## BiSb$_{2}$GaTe$_{6}$ (space group Cm), neutral tellurium vacancy (site 4 of 6), supercell size: 30 atoms
LDA results
remark: doubtful: the average over energy may be far from the value at the Fermi level itself, and can even change the other way
average DOS within approximately ±0.4 eV of the Fermi level: 0.313 states/eV per atom

## BiI$_{2}$Br (space group P1)
rVV10 results
calculated bandgap energy: 2.10 eV

## Rb$_{2}$NiSb$_{2}$, slab cut parallel to the (100) plane, ~7 Å thick, indexed on the ordered crystal's axes
HSE06 results
electron affinity (EA): 1.70 eV

## MgZr$_{2}$Ti (space group P4/mmm), neutral titanium self-interstitial, supercell size: 36 atoms
r²SCAN results
average DOS within approximately ±0.4 eV of the Fermi level: 0.854 states/eV per atom

## Ti2GaC (space group R-3m), (11-20) surface, 7.6 Å film
PBEsol results
γ$_{surf}$: 2.65 J/m^2

## Nb$_{3}$AsP$_{2}$ (space group Fdd2), (1 0 0) face, slab thickness = 5.9 Å
r²SCAN results
remark: doubtful
WF: 3.79 eV

## SrNi$_{2}$F$_{6}$ (space group P$\bar{3}$1m)
WC results
remark: doubtful: it includes the strain energy of another functional's geometry
ΔE$_{f}$: -2.53 eV per atom

## Hf$_{3}$Si (space group I$\bar{4}$)
rVV10 results
remark: doubtful: it includes the strain energy of another functional's geometry
ΔE$_{f}$: -0.44 eV per atom